Calculated properties

Within HSE06, manganese tetraboride (MnB4) (No. 71) is found to have a formation energy per atom of 0.01 eV atom⁻¹.

Within HSE06+D3(BJ), Te2Se (No. 164) (remark: doubtful: it includes the strain energy of another functional's geometry) is found to have a formation energy per atom of 0.10 eV atom⁻¹.

W2ReS3Se3 (No. 8) was studied in r²SCAN+D3(BJ), where its formation energy per atom equals -0.62 eV atom⁻¹.

Within vdW-DF-C09, AgAsF4 (No. 123) (remark: doubtful: it includes the strain energy of another functional's geometry) is found to have a formation energy per atom of -1.67 eV atom⁻¹.

Within optPBE-vdW, Au2ScInS4 (No. 17) (remark: doubtful: it includes the strain energy of another functional's geometry) is found to have a formation energy per atom of -0.75 eV atom⁻¹.

Within r²SCAN, In2Ga2PSb3 (P3m1) is found to have a formation energy per atom of -0.17 eV atom⁻¹.

Within MACE-MPA-0 (machine-learned potential), MnNi3Pd (No. 107) is found to have a formation energy per atom of 0.00 eV atom⁻¹.

Within SCAN, Re6CoNi (No. 187) (remark: doubtful: it includes the strain energy of another functional's geometry) is found to have a formation energy per atom of 0.10 eV atom⁻¹.